Computed values

With HSE, we obtain for the carbon-phosphorus pair (C_O–P_Si) in quartz (silicon(IV) oxide) [P3_221, trigonal] (charge +1, spin 1, about C1 symmetry, nucleus: O with 1 P at 1.53 Å and 1 Si at 1.68 Å, 2.65 Å from the atom with the most spin) an isotropic ¹⁷O HFCC of -2.13 MHz, a ¹⁷O anisotropic hfi parameter (A∥ − a)/2 of -2.58 MHz, a ¹⁷O NQCC of -7.10 MHz, a quadrupolar asymmetry parameter ηQ of 0.19, an atomic spin population (Voronoi partitioning) of 0.035 electrons and a s-projected spin magnetization within the atom's PAW sphere of 0.001 electrons.